{"formula": "amorphous In-Zn-O with In:Zn = 1:2", "case": "O atom (bonded to 3 In and 1 Zn; 3.39 Å from the defect) at interstitial H (charge -1; as a hydroxyl; nearest metals Zn at 2.4 Å, Zn at 2.4 Å, In at 2.6 Å, In at 2.7 Å and Zn at 2.7 Å)", "xc": "r2SCAN", "remark": "such values missed their lab check; a learned potential made the glass; it may ionize in a larger cell; metals trap two of the electrons, and in HSE06 such forms are almost never as stable as charge +1; includes a lasting rearrangement of the glass; the sign means little, as η is near 1", "¹⁷O QCC (C_Q) [MHz]": 2.09, "quadrupolar asymmetry": 0.93}
{"formula": "amorphous In-Ga-O with In:Ga = 1:2", "case": "O atom (bonded to 1 In and 2 Ga; 2.90 Å from the defect) at interstitial H (charge -1; as H on metal; nearest metals In at 1.8 Å, In at 1.9 Å, Ga at 2.6 Å, Ga at 3.0 Å and Ga at 3.1 Å)", "xc": "LAK on r2SCAN geometries", "remark": "such values missed their lab check; a learned potential made the glass; usually not the lowest form at this charge; includes a lasting rearrangement of the glass", "¹⁷O QCC (C_Q) [MHz]": 4.94}
{"formula": "amorphous InGaZnO_x (In/Ga/Zn molar ratio 2/3/1)", "case": "O atom (bonded to 1 In and 2 Ga at 1.80 to 2.19 Å), defect-free, quenched sample 4", "xc": "LAK on r2SCAN geometries", "remark": "such values missed their lab check; a learned potential made the glass", "¹⁷O QCC (C_Q) [MHz]": 5.24}
{"formula": "amorphous InGaZnO_x (In/Ga/Zn molar ratio 1/1/2)", "case": "O atom (neighbours Ga at 1.85 Å (which has 4 O), Ga at 1.87 Å (4 O), Zn at 1.89 Å (4 O); 3.71 Å from the defect) at an O vacancy (charge 0; the missing O was bonded to 2 Ga and 1 Zn; nearest metals Zn at 1.5 Å, Ga at 1.8 Å, Ga at 2.1 Å, Zn at 3.1 Å and Zn at 3.3 Å)", "xc": "r2SCAN", "remark": "such values missed their lab check; a learned potential made the glass; includes a lasting rearrangement of the glass", "¹⁷O QCC (C_Q) [MHz]": 4.27, "quadrupolar asymmetry": 0.47}
{"formula": "amorphous Ga-Zn-O with Ga:Zn = 5:1", "case": "O atom (bonded to 2 Ga and 2 Zn; 3.28 Å from the defect) at an O vacancy holding one H (charge +1; as H on metal; the missing O was bonded to 3 Ga; nearest metals Ga at 1.8 Å, Ga at 2.3 Å, Ga at 3.1 Å, Zn at 3.1 Å and Ga at 3.5 Å)", "xc": "HSE06 on r2SCAN geometries", "remark": "such values missed their lab check; a learned potential made the glass", "¹⁷O QCC (C_Q) [MHz]": -2.50}
{"formula": "amorphous InGaZnO_x (In/Ga/Zn molar ratio 1/3/6)", "case": "O atom (neighbours Zn at 1.93 Å (which has 2 O), Zn at 1.95 Å (4 O), Zn at 1.98 Å (4 O), Zn at 2.04 Å (4 O); 2.88 Å from the defect) at an O vacancy holding one H (charge -1; as H on metal; the missing O was bonded to 1 Ga and 3 Zn; nearest metals Zn at 1.5 Å, Ga at 1.7 Å, Zn at 2.0 Å, Zn at 2.3 Å and Ga at 3.4 Å)", "xc": "r2SCAN", "remark": "such values missed their lab check; a learned potential made the glass; metals trap two of the electrons, and in HSE06 such forms are almost never as stable as charge +1", "¹⁷O QCC (C_Q) [MHz]": -2.62, "quadrupolar asymmetry": 0.62}
{"formula": "amorphous InGaZnO_x (In/Ga/Zn molar ratio 10/1/1)", "case": "O atom (bonded to 3 In and 1 Ga; 3.45 Å from the defect) at an O vacancy with one H 2.1 Å away (charge -1; as H on metal; the missing O was bonded to 3 In and 1 Zn; the metals nearest to the vacant site are In at 1.6 Å, In at 1.8 Å, Zn at 2.4 Å, In at 2.8 Å and In at 3.5 Å)", "xc": "LAK on r2SCAN geometries", "remark": "such values missed their lab check; a learned potential made the glass; it may ionize in a larger cell; metals trap two of the electrons, and in HSE06 such forms are almost never as stable as charge +1", "¹⁷O QCC (C_Q) [MHz]": 2.78}
{"formula": "amorphous InGaZnO_x (In/Ga/Zn molar ratio 1/2/1)", "case": "O atom (bonded to 2 Ga and 1 Zn; to 1 In, 2 Ga and 1 Zn without the defect; 2.36 Å from the defect) at an O vacancy (charge +2; the missing O was bonded to 2 Ga and 1 Zn; nearest metals Ga at 1.9 Å, Zn at 2.3 Å, Ga at 2.6 Å, Zn at 3.2 Å and Zn at 3.2 Å)", "xc": "HSE06 on r2SCAN geometries", "remark": "such values missed their lab check; a learned potential made the glass", "¹⁷O QCC (C_Q) [MHz]": 5.31}
{"formula": "amorphous InGaZnO_x (In/Ga/Zn molar ratio 1/3/2)", "case": "O atom (bonded to 3 Ga at 1.84 to 1.96 Å), defect-free, quenched sample 8", "xc": "LAK on r2SCAN geometries", "remark": "such values missed their lab check; a learned potential made the glass", "¹⁷O QCC (C_Q) [MHz]": 3.80}
{"formula": "amorphous Ga-Zn-O with Ga:Zn = 1:1", "case": "O atom (bonded to 1 Ga and 3 Zn; 3.28 Å from the defect) at interstitial H (charge -1; as a hydroxyl; nearest metals Zn at 2.5 Å, Ga at 2.5 Å, Zn at 2.5 Å, Ga at 2.6 Å and Ga at 3.0 Å)", "xc": "HSE06 on r2SCAN geometries", "remark": "such values missed their lab check; a learned potential made the glass; metals trap two of the electrons; includes a lasting rearrangement of the glass", "¹⁷O QCC (C_Q) [MHz]": -1.30}
{"formula": "amorphous InGaZnO_x (In/Ga/Zn molar ratio 2/1/3)", "case": "O atom (bonded to 2 In and 1 Zn; 2.75 Å from the defect) at interstitial H (charge -1; as H on metal; nearest metals In at 1.9 Å, In at 2.5 Å, In at 2.5 Å, Zn at 2.5 Å and Ga at 2.7 Å)", "xc": "LAK on r2SCAN geometries", "remark": "such values missed their lab check; a learned potential made the glass; usually not the lowest form at this charge", "¹⁷O QCC (C_Q) [MHz]": 3.72}
{"formula": "amorphous In-Ga oxide (In:Ga = 1:1)", "case": "O atom (bonded to 1 In and 2 Ga; 2.74 Å from the defect) at interstitial H (charge -1; as a hydroxyl; nearest metals Ga at 2.3 Å, Ga at 2.5 Å, In at 2.6 Å, Ga at 2.6 Å and In at 2.9 Å)", "xc": "r2SCAN", "remark": "such values missed their lab check; a learned potential made the glass; metals trap two of the electrons, and in HSE06 such forms are almost never as stable as charge +1; includes a lasting rearrangement of the glass", "¹⁷O QCC (C_Q) [MHz]": 6.00, "quadrupolar asymmetry": 0.47}
{"formula": "amorphous Ga-Zn-O with Ga:Zn = 1:5", "case": "O atom (bonded to 3 Zn; 3.19 Å from the defect) at interstitial H (charge -1; as H on metal; nearest metals Zn at 1.6 Å, Zn at 1.8 Å, Zn at 3.1 Å, Zn at 3.2 Å and Ga at 3.3 Å)", "xc": "HSE06 on r2SCAN geometries", "remark": "such values missed their lab check; a learned potential made the glass; usually not the lowest form at this charge", "¹⁷O QCC (C_Q) [MHz]": 5.15}
{"formula": "amorphous InGaZnO_x (In/Ga/Zn molar ratio 3/2/1)", "case": "O atom (bonded to 3 In and 1 Zn; 3.46 Å from the defect) at an O vacancy with one H 2.8 Å away (charge -1; as H on metal; the missing O was bonded to 4 In; the metals nearest to the vacant site are In at 1.7 Å, In at 2.0 Å, In at 2.2 Å, In at 2.4 Å and Ga at 3.4 Å)", "xc": "HSE06 on r2SCAN geometries", "remark": "such values missed their lab check; a learned potential made the glass; it may ionize in a larger cell; metals trap two of the electrons, and in HSE06 such forms are almost never as stable as charge +1", "¹⁷O QCC (C_Q) [MHz]": -0.38}
{"formula": "amorphous In-Ga-Zn oxide (In:Ga:Zn = 4:1:1)", "case": "O atom (bonded to 2 In and 1 Ga; 4.00 Å from the defect) at an O vacancy holding one H (charge -1; as H on metal; the missing O was bonded to 4 In; nearest metals In at 1.9 Å, In at 1.9 Å, In at 2.2 Å, In at 2.7 Å and In at 3.9 Å)", "xc": "r2SCAN", "remark": "such values missed their lab check; a learned potential made the glass; it may ionize in a larger cell; metals trap two of the electrons, and in HSE06 such forms are almost never as stable as charge +1", "¹⁷O QCC (C_Q) [MHz]": 3.18, "quadrupolar asymmetry": 0.66}
{"formula": "a-InGaZnO4 (low density, 4.75 g/cc)", "case": "O atom (bonded to 1 In and 2 Ga; 3.42 Å from the defect) at an O vacancy (charge +2; the missing O was bonded to 1 In, 1 Ga and 2 Zn; nearest metals Zn at 1.9 Å, Ga at 2.2 Å, In at 2.6 Å, Zn at 2.7 Å and Zn at 3.0 Å)", "xc": "LAK on r2SCAN geometries", "remark": "such values missed their lab check; a learned potential made the glass; includes a lasting rearrangement of the glass", "¹⁷O QCC (C_Q) [MHz]": 5.58}
{"formula": "amorphous In-Ga oxide (In:Ga = 1:5)", "case": "O atom (bonded to 3 Ga; 3.56 Å from the defect) at an O vacancy holding two H (charge +2; as one H on metal and a hydroxyl; the missing O was bonded to 1 In and 2 Ga; nearest metals Ga at 1.8 Å, Ga at 1.9 Å, In at 2.5 Å, Ga at 3.2 Å and Ga at 3.6 Å)", "xc": "LAK on r2SCAN geometries", "remark": "such values missed their lab check; a learned potential made the glass", "¹⁷O QCC (C_Q) [MHz]": 5.20}
{"formula": "amorphous In-Zn-O with In:Zn = 1:5", "case": "O atom (bonded to 4 Zn; 2.60 Å from the defect) at interstitial H (charge -1; as H on metal; nearest metals Zn at 1.7 Å, Zn at 1.7 Å, Zn at 1.7 Å, Zn at 3.3 Å and Zn at 3.4 Å)", "xc": "r2SCAN", "remark": "such values missed their lab check; a learned potential made the glass; usually not the lowest form at this charge", "¹⁷O QCC (C_Q) [MHz]": 2.67, "quadrupolar asymmetry": 0.59}
{"formula": "amorphous InGaZnO_x (In/Ga/Zn molar ratio 2/1/2)", "case": "O atom (bonded to 3 In and 1 Zn at 1.96 to 2.50 Å), defect-free, quenched sample 7", "xc": "LAK on r2SCAN geometries", "remark": "such values missed their lab check; a learned potential made the glass; the sign means little, as η is near 1", "¹⁷O QCC (C_Q) [MHz]": -1.14}
{"formula": "amorphous InGaZnO_x (In/Ga/Zn molar ratio 3/1/1)", "case": "O atom (neighbours Ga at 1.83 Å (which has 4 O), Zn at 1.96 Å (3 O), In at 2.09 Å (5 O); 2.73 Å from the defect) at interstitial H (charge -1; as H on metal; nearest metals Zn at 1.6 Å, In at 1.9 Å, In at 3.0 Å, In at 3.4 Å and In at 3.5 Å)", "xc": "HSE06 on r2SCAN geometries", "remark": "such values missed their lab check; a learned potential made the glass; usually not the lowest form at this charge; the sign means little, as η is near 1", "¹⁷O QCC (C_Q) [MHz]": 4.53, "quadrupolar asymmetry": 0.90}
{"formula": "amorphous Ga-Zn oxide (Ga:Zn = 2:1)", "case": "O atom (bonded to 2 Ga and 1 Zn; 3.09 Å from the defect) at an O vacancy (charge 0; the missing O was bonded to 2 Ga and 1 Zn; nearest metals Ga at 1.4 Å, Ga at 1.7 Å, Zn at 2.3 Å, Ga at 3.1 Å and Ga at 3.1 Å)", "xc": "HSE06 on r2SCAN geometries", "remark": "such values missed their lab check; a learned potential made the glass", "¹⁷O QCC (C_Q) [MHz]": 5.54}
{"formula": "amorphous In-Ga-O with In:Ga = 2:1", "case": "O atom (bonded to 3 In at 1.99 to 2.16 Å), defect-free, quenched sample 5", "xc": "r2SCAN with semicore states", "remark": "such values missed their lab check; a learned potential made the glass", "¹⁷O QCC (C_Q) [MHz]": 4.56}
{"formula": "Ga2O3 with an amorphous structure", "case": "O atom (bonded to 3 Ga; 2.96 Å from the defect) at an O vacancy (charge +2; the missing O was bonded to 3 Ga; nearest metals Ga at 1.7 Å, Ga at 2.0 Å, Ga at 2.8 Å, Ga at 3.3 Å and Ga at 3.3 Å)", "xc": "LAK on r2SCAN geometries", "remark": "such values missed their lab check; a learned potential made the glass; includes a lasting rearrangement of the glass", "¹⁷O QCC (C_Q) [MHz]": 4.08}
{"formula": "amorphous In-Zn-O with In:Zn = 1:3", "case": "O atom (bonded to 2 In and 2 Zn; 3.19 Å from the defect) at an O vacancy (charge +2; the missing O was bonded to 4 Zn; nearest metals Zn at 1.8 Å, Zn at 1.9 Å, Zn at 2.0 Å, Zn at 2.1 Å and Zn at 3.0 Å)", "xc": "HSE06 on r2SCAN geometries", "remark": "such values missed their lab check; a learned potential made the glass", "¹⁷O QCC (C_Q) [MHz]": 2.20}
{"formula": "amorphous InGaZnO_x (In/Ga/Zn molar ratio 5/1/3)", "case": "O atom (bonded to 3 In and 1 Zn at 1.98 to 2.27 Å), defect-free, quenched sample 6", "xc": "LAK on r2SCAN geometries", "remark": "such values missed their lab check; a learned potential made the glass", "¹⁷O QCC (C_Q) [MHz]": -2.21}
{"formula": "amorphous In-Ga-Zn oxide (In:Ga:Zn = 1:4:1)", "case": "O atom (bonded to 1 In, 1 Ga and 1 Zn; 2.64 Å from the defect) at an O vacancy holding two H (charge 0; as two H on metals; the missing O was bonded to 1 In, 1 Ga and 2 Zn; nearest metals Zn at 1.9 Å, Zn at 2.0 Å, In at 2.2 Å, Ga at 2.3 Å and Ga at 3.6 Å)", "xc": "LAK on r2SCAN geometries", "remark": "such values missed their lab check; a learned potential made the glass; includes a lasting rearrangement of the glass", "¹⁷O QCC (C_Q) [MHz]": 3.69}
{"formula": "amorphous Ga-Zn-O with Ga:Zn = 1:2", "case": "O atom (bonded to 3 Zn; 2.80 Å from the defect) at interstitial H (charge -1; as a hydroxyl; nearest metals Zn at 2.4 Å, Zn at 2.5 Å, Ga at 2.6 Å, Zn at 2.7 Å and Ga at 3.2 Å)", "xc": "LAK on r2SCAN geometries", "remark": "such values missed their lab check; a learned potential made the glass; the structure isn't a minimum in HSE06; metals trap two of the electrons, and in HSE06 such forms are almost never as stable as charge +1; includes a lasting rearrangement of the glass", "¹⁷O QCC (C_Q) [MHz]": 3.93}
{"formula": "amorphous In-Zn-O with In:Zn = 1:1", "case": "O atom (bonded to 2 In and 1 Zn; to 3 In and 1 Zn without the defect; 2.92 Å from the defect) at an O vacancy holding two H (charge +2; as one H on metal and a hydroxyl; the missing O was bonded to 3 In; nearest metals In at 1.9 Å, In at 2.3 Å, In at 2.7 Å, Zn at 3.3 Å and Zn at 3.4 Å)", "xc": "HSE06 on r2SCAN geometries", "remark": "such values missed their lab check; a learned potential made the glass; includes a lasting rearrangement of the glass", "¹⁷O QCC (C_Q) [MHz]": 5.48}
{"formula": "amorphous InGaZnO_x (In/Ga/Zn molar ratio 4/2/3)", "case": "O atom (neighbours In at 2.08 Å (which has 5 O), Zn at 2.17 Å (4 O), In at 2.17 Å (5 O), In at 2.23 Å (6 O); 2.51 Å from the defect) at an O vacancy (charge 0; the missing O was bonded to 1 In, 1 Ga and 2 Zn; nearest metals Ga at 1.5 Å, Zn at 1.7 Å, Zn at 2.1 Å, In at 2.4 Å and Zn at 3.4 Å)", "xc": "LAK on r2SCAN geometries", "remark": "such values missed their lab check; a learned potential made the glass; the sign means little, as η is near 1", "¹⁷O QCC (C_Q) [MHz]": 2.04, "quadrupolar asymmetry": 0.93}
{"formula": "amorphous InGaZnO_x (In/Ga/Zn molar ratio 3/1/2)", "case": "O atom (bonded to 1 In, 1 Ga and 1 Zn; 3.88 Å from the defect) at interstitial H (charge -1; as H on metal; nearest metals In at 1.9 Å, In at 2.0 Å, Zn at 2.3 Å, Zn at 2.8 Å and In at 3.2 Å)", "xc": "r2SCAN", "remark": "such values missed their lab check; a learned potential made the glass; usually not the lowest form at this charge", "¹⁷O QCC (C_Q) [MHz]": 4.27, "quadrupolar asymmetry": 0.38}
{"formula": "amorphous In-Ga-Zn oxide (In:Ga:Zn = 2:1:1)", "case": "O atom (bonded to 2 In, 1 Ga and 1 Zn; 2.83 Å from the defect) at an O vacancy (charge 0; the missing O was bonded to 1 In, 2 Ga and 1 Zn; nearest metals Ga at 1.6 Å, Ga at 1.6 Å, In at 2.2 Å, Zn at 2.4 Å and In at 3.7 Å)", "xc": "LAK on r2SCAN geometries", "remark": "such values missed their lab check; a learned potential made the glass", "¹⁷O QCC (C_Q) [MHz]": 1.95}
{"formula": "amorphous In-Ga-Zn oxide (In:Ga:Zn = 5:1:6)", "case": "O atom (bonded to 4 In at 2.16 to 2.26 Å), defect-free, quenched sample 6", "xc": "LAK on r2SCAN geometries", "remark": "such values missed their lab check; a learned potential made the glass", "¹⁷O QCC (C_Q) [MHz]": 1.63}